DFT results

compound  symmetry  method  result
triclinic C18H20O4  P-1, no. 2  r²SCAN+rVV10  average C Bader charge 0.20 e; average H Bader charge 0.04 e; average O Bader charge -1.12 e
orthorhombic Cr1 Fe1 Rb2 Se4  Fddd, no. 70  r²SCAN+rVV10  average Rb Bader charge 0.82 e; average Fe Bader charge 0.91 e; average Cr Bader charge 1.14 e; average Se Bader charge -0.92 e
orthorhombic Ba1 La1 Nb1 O6 Sr1  P222, no. 16  r2SCAN  average Ba Bader charge 1.58 e; average Sr Bader charge 1.64 e; average La Bader charge 2.09 e; average Nb Bader charge 2.87 e; average O Bader charge -1.36 e
MnNb3O6  C2/m  r²SCAN+U  average Mn Bader charge 1.57 e; average Nb Bader charge 2.06 e; average O Bader charge -1.29 e